Simulation summary

Crystal, Space group, System, Method, Remark, Result
GaZnY, "P6_3/mmc, no. 194", -, r²SCAN+rVV10, -, magnetic moment per atom 0.0 μB/atom
ZrS2Cl2, "P-1, no. 2", -, HSE06+D3, -, calculated lowest direct bandgap 2.42 eV; D_calc 3.31 g/cm^3; formation energy with respect to competing phases -2 meV atom⁻¹
Al2ZnCa, "Cmcm, no. 63", -, DFT-r2SCAN, -, formation energy per atom -0.3 eV/atom
YOI, "P4/nmm, no. 129", -, HSE06+D3, -, volume 22 Å³ per atom
AlScCu2O4, "C2/m, no. 12", -, DFT-HSE06, -, calculated E_g 3.4 eV
"MoS2: monolayer MoS2 with 1 H added and 3 Mo removed, structure 227b28", -, -, DFT-r2SCAN, -, E_rel (start = 0) -2.25 eV
AgCaSi, "Imm2, no. 44", -, DFT-r2SCAN, -, magnetic moment per atom 0.0 μB/atom
GaSe grown at 600 °C (anion share 1) with Cd at a doping level of 10^18 cm⁻³, -, -, VASP (PBEsol), "in holes, at the solubility limit", doping limit in cm⁻³ (log10) 17.24
"CuInSe2 with Zn impurities at 10^20.7 cm⁻³, obtained under growth conditions of T = 650 °C, anion share 1 and Cu share 0.75", -, -, VASP (PBEsol with hybrid band edges), a lower limit, log10 dopant solubility [cm^-3] 21.50
Sn2Co2FeS2, "C2/m, no. 12", -, DFT-PBEsol, -, formation energy per atom -0.4 eV/atom
PdHf2S6, P-3m1, "(0001) surface, against: water", "band alignment (HSE06, as a correction to r²SCAN+rVV10)", -, height of the HSE06 conduction band edge above the water reduction level at pH 7 -1.01 eV; HSE06 driving force for water oxidation at pH 7 1.09 eV; lower of the HSE06 driving forces for hydrogen and oxygen evolution at pH 7 -1.01 eV
TlMn3C, "Pm-3m, no. 221", -, DFT-r2SCAN, -, magnetic moment per atom 0.0 μB/atom
Li2ZnH4, Fd-3m, -, DFT-r2SCAN, -, volume 9 Å³ per atom
GaAs grown at 600 °C (anion share 0.5) with Mg at a doping level of 10^17.9 cm⁻³, -, -, our DFT code (r²SCAN), -, log10 of the hole concentration in cm⁻³ 17.85; supersaturation of the dopant -0.334 eV
RaSrO2, R-3m, -, DFT-r2SCAN, -, formation energy per atom -2.7 eV/atom
ReTiHf2, "Fm-3m, no. 225", -, r²SCAN+rVV10, -, formation energy per atom -0.2 eV/atom